| formula | space group | system | functional | remark | result |
|---|---|---|---|---|---|
| 2H-aluminium nitride | - | S replacing N adjacent to Li replacing Al, charge +2, spin 3/2, about C3v symmetry, nucleus: Al with 3 N at 1.85 to 1.86 Å and 1 S at 2.27 Å, 3.21 Å from the atom with the most spin, mean of 3 alike | PBEsol on HSE06 geometries | the ground state is unsure | ²⁷Al quadrupolar coupling constant 12.7 MHz; net unpaired spin inside the atomic Voronoi polyhedron 0.013 electrons |
| α-aluminium oxide | No. 167 | Tc replacing Al, charge 0, spin 1, about C1 symmetry, nucleus: Al with 6 O at 1.85 to 1.99 Å, 3.53 Å from the atom with the most spin | HSE06 hybrid DFT | - | ²⁷Al quadrupolar coupling constant -3.83 MHz; EFG asymmetry (Vxx − Vyy)/Vzz 0.57; net unpaired spin inside the atomic Voronoi polyhedron 0.004 electrons; integrated s spin density inside the atomic PAW sphere 0.001 electrons; net p-electron spin within the atom's projector augmented-wave sphere 0.002 electrons; d-projected spin magnetization within the atom's PAW sphere 0.001 electrons |